Simulation summary

formula & space group & case & method & remark & result \\
\hline
orthorhombic AlGa$_{2}$In$_{3}$Sb$_{6}$ & Pmm2, no. 25 & point defect Ge$_{Sb}$ (site 5 of 6), 1 out of 12 & r2SCAN+SOC & - & calculated HOMO-LUMO gap 0.000 eV \\
ScIrGa2 & P21/m & - & DFT-PBEsol & without LO-TO splitting & highest-frequency Γ mode without LO–TO splitting 235 cm^-1 \\
monoclinic Ba$_{2}$CaIn$_{2}$Sb$_{4}$ & C2/m, no. 12 & (010) slab, 7.7 Å slab & DFT-r2SCAN & - & workfunction 3.59 eV \\
trigonal Ge$_{3}$NiPt$_{2}$Ti$_{3}$ & P3m1, no. 156 & neutral point defect v$_{Ge}$ (next to 4 Pt), 36-atom cell, μ$_{i}$ = μ$_{i}$(pure element) & DFT-r2SCAN & - & defect formation energy 4.02 eV \\